DFT results

Calculations on LaCu₂Ge₂ (I4/mmm, tetragonal) with DFT (r2SCAN) yield an electronic DOS in a window of about ±0.4 eV centered on the Fermi energy of 0.252 states/eV per atom. With DFT (PBEsol), we obtain for HfPtSi₂ (Pmn2₁, orthorhombic) an electronic DOS in a window of about ±0.4 eV centered on the Fermi energy of 0.336 states/eV per atom. With DFT (PBEsol), we obtain for neutral Hf on the Nb site in HfNbAlC (P3̄m1, trigonal) (32-atom cell) an electronic DOS in a window of about ±0.4 eV centered on the Fermi energy of 0.344 states/eV per atom. With WC, we obtain for a Zr substitutional on Y in C15 YIr₂ (25% Zr) (remark: doubtful: the average over energy may be far from the value at the Fermi level itself, and can even change the other way) an electronic DOS in a window of about ±0.4 eV centered on the Fermi energy of 0.763 states/eV per atom. With r²SCAN+rVV10, we obtain for neutral S on the Se site in Hf₂S₃Se (P3m1, trigonal) (24-atom cell) (remark: doubtful) an electronic DOS in a window of about ±0.4 eV centered on the Fermi energy of 0.090 states/eV per atom. Calculations on Ag substituting for Cu (next to 9 Al and 3 Cu) in Cu3Al5 (Pm) (8.33% Ag) with DFT (PBEsol) yield an electronic DOS in a window of about ±0.4 eV centered on the Fermi energy of 0.324 states/eV per atom. Calculations on neutral N at an interstitial site in ZrSi₂ (Fddd, orthorhombic) (36-atom cell) with DFT (PBE) yield an electronic DOS in a window of about ±0.4 eV centered on the Fermi energy of 0.324 states/eV per atom. Calculations on a S substitutional on N (next to 2 Hf and 4 Ti) in HfTiN₂ (Pmmm, orthorhombic) (under +0.5% of biaxial strain in the (100) plane ({110} on the underlying cubic axes), 1 in 16) with DFT (PBEsol) yield an electronic DOS in a window of about ±0.4 eV centered on the Fermi energy of 0.373 states/eV per atom. Calculations on V₆AlSb (Pm3̄, cubic) with DFT (PBE) yield an electronic DOS in a window of about ±0.4 eV centered on the Fermi energy of 1.205 states/eV per atom. Calculations on Bi substituting for Sn in ZrSnSe3Te (P3m1) (1 in 4) with rev-vdW-DF2 yield an electronic DOS in a window of about ±0.4 eV centered on the Fermi energy of 0.253 states/eV per atom. Calculations on A15 Nb₃Ge with DFT (r2SCAN) (remark: doubtful) yield an electronic DOS in a window of about ±0.4 eV centered on the Fermi energy of 0.983 states/eV per atom. With DFT (r2SCAN), we obtain for ZrAl₃ (C2/m, monoclinic) an electronic DOS in a window of about ±0.4 eV centered on the Fermi energy of 0.252 states/eV per atom. Calculations on a P substitutional on S in pyrite-type NiS₂ (Pa3̄, cubic) (1 in 16) with DFT (r2SCAN) yield an electronic DOS in a window of about ±0.4 eV centered on the Fermi energy of 0.679 states/eV per atom. With DFT (PBE), we obtain for Sb substituting for S (next to 3 Sn) in MoSn3S8 (R-3m) (1 in 16) (remark: doubtful: the average over energy may be far from the value at the Fermi level itself, and can even change the other way) an electronic DOS in a window of about ±0.4 eV centered on the Fermi energy of 0.367 states/eV per atom. With DFT (PBE), we obtain for a Si substitutional on Ge in VGe₃ (Pm3̄n, cubic) (1 in 24) an electronic DOS in a window of about ±0.4 eV centered on the Fermi energy of 0.632 states/eV per atom, a spin polarisation near the Fermi level of -11.59 %, a total magnetic moment per cell of 13.14 Bohr magnetons and a maximum local spin moment of 1.473 Bohr magnetons. With DFT (PBE), we obtain for TiTaSi₄ (C2/m, monoclinic) an electronic DOS in a window of about ±0.4 eV centered on the Fermi energy of 0.419 states/eV per atom. With DFT (r2SCAN), we obtain for a neutral C vacancy defect in TiHfCN (R3m, rhombohedral) (28-atom cell) an electronic DOS in a window of about ±0.4 eV centered on the Fermi energy of 0.301 states/eV per atom. Calculations on IrO2 (P42/mnm) with DFT (PBE) yield an electronic DOS in a window of about ±0.4 eV centered on the Fermi energy of 0.494 states/eV per atom. Calculations on a Si substitutional on B in ScBSe₃ (I4̄m2, tetragonal) (under -1.5% of biaxial strain in the (001) plane (on the ordered crystal's own axes), 1 in 5) with DFT (LDA) yield an electronic DOS in a window of about ±0.4 eV centered on the Fermi energy of 0.176 states/eV per atom. With DFT (r2SCAN), we obtain for a Hf substitutional on Ca in CsCl-type CaTl (12.5% Hf) (remark: doubtful) an electronic DOS in a window of about ±0.4 eV centered on the Fermi energy of 0.493 states/eV per atom. Calculations on HfTi₄N₅ (R3̄m, rhombohedral) with r²SCAN+SOC yield an electronic DOS in a window of about ±0.4 eV centered on the Fermi energy of 0.386 states/eV per atom. Calculations on TaSiC₂ (R3m, rhombohedral) with PW91 yield an electronic DOS in a window of about ±0.4 eV centered on the Fermi energy of 0.342 states/eV per atom. Calculations on a neutral Si-on-Ge antisite (next to 3 C and 1 Si) in Ge2SiC (P3m1) (36-atom cell) with DFT (PBE) yield an electronic DOS in a window of about ±0.4 eV centered on the Fermi energy of 0.161 states/eV per atom. Calculations on a Ti substitutional on Nb in NbC (I4/mmm, tetragonal) (under +0.75% of biaxial strain in the (001) plane, 1 in 16) with DFT (PBE) yield an electronic DOS in a window of about ±0.4 eV centered on the Fermi energy of 0.374 states/eV per atom. Calculations on a P substitutional on S (next to 3 V) in WVS₂Se₂ (P3m1, trigonal) (25% P) with DFT (r2SCAN) yield an electronic DOS in a window of about ±0.4 eV centered on the Fermi energy of 0.270 states/eV per atom, a spin polarisation near the Fermi level of -15.80 %, a total magnetic moment per cell of 0.963 Bohr magnetons and a maximum local spin moment of 0.993 Bohr magnetons. Calculations on a neutral Pb vacancy defect (site 2 of 2) in Ca₃La₃Pb₂ (R3̄m, rhombohedral) (32-atom cell) with PBE+D3 yield an electronic DOS in a window of about ±0.4 eV centered on the Fermi energy of 0.933 states/eV per atom. With DFT (r2SCAN), we obtain for HfNb₃O₈ (R3̄m, rhombohedral) an electronic DOS in a window of about ±0.4 eV centered on the Fermi energy of 0.672 states/eV per atom. With DFT (PBEsol), we obtain for a neutral C vacancy in Ti2InC (P63/mmc) (32-atom cell) an electronic DOS in a window of about ±0.4 eV centered on the Fermi energy of 0.471 states/eV per atom. With DFT (r2SCAN), we obtain for Nb₂AsP (Cm, monoclinic) an electronic DOS in a window of about ±0.4 eV centered on the Fermi energy of 0.259 states/eV per atom. With RPBE, we obtain for a Sn substitutional on Bi in BiRuO₃ (R3c, rhombohedral) (1 in 6) (remark: doubtful) an electronic DOS in a window of about ±0.4 eV centered on the Fermi energy of 0.577 states/eV per atom. With DFT (PBE), we obtain for Ti3Co3SiGe2 (P-6) an electronic DOS in a window of about ±0.4 eV centered on the Fermi energy of 0.776 states/eV per atom, a spin polarisation near the Fermi level of 2.75 %, a maximum local spin moment of 0.171 Bohr magnetons and an enthalpy of mixing ΔH_mix from the P6̄2m end members TiCoGe and TiCoSi of 2.881 meV/atom. With DFT (PBE), we obtain for a Bi substitutional on Si (site 1 of 2) in Pd₆GeSi₂ (P3, trigonal) (1 in 6) an electronic DOS in a window of about ±0.4 eV centered on the Fermi energy of 0.218 states/eV per atom.